| Formula | Space group | System | Functional | Remark | Result |
|---|---|---|---|---|---|
| SnAg2BaS4 | I222 | - | r2SCAN + spin-orbit coupling | The undoped crystal's own electrons and holes change the coefficient by 10 μV/K or more up to 10¹⁸ per cm³ at 900 K, and the second set's often at heavier doping and lower temperature too. Those values hang on the gap, and on giving electrons and holes the same relaxation time. r2SCAN usually makes a gap too narrow. HSE06 gives these bands a gap of 1.38 eV | σ/τ at zero doping and T = 600 K 0.0010 ×10¹⁸ per Ω m s; σ/τ at zero doping and T = 900 K 0.025 ×10¹⁸ per Ω m s |
| hexagonal BaI2 | - | 300 K | r2SCAN+rVV10 | - | phonon thermal conductivity along the a axis 0.37 W/(m·K); κL along b 0.37 W/(m·K); κ_lat (c axis) 0.47 W/(m·K) |
| PuNa5O6 | C2/m | - | DFT-r2SCAN | without LO-TO splitting | top zone-centre optical mode 663 1/cm |
| Ba2Te3 | P-1 | electron carriers | r2SCAN + spin-orbit coupling | The undoped crystal's own electrons and holes change the coefficient by 10 μV/K or more up to 10¹⁸ per cm³ at 900 K, and the second set's often at heavier doping and lower temperature too. Those values hang on the gap, and on giving electrons and holes the same relaxation time. r2SCAN usually makes a gap too narrow. HSE06 gives these bands a gap of 1.41 eV | S at carrier concentration 1e+18 cm⁻³ and T = 900 K -609 uV/K; S at carrier concentration 1e+19 cm⁻³ and T = 900 K -456 uV/K; S at carrier concentration 1e+20 cm⁻³ and T = 900 K -264 uV/K; S at carrier concentration 1e+21 cm⁻³ and T = 900 K -99 uV/K |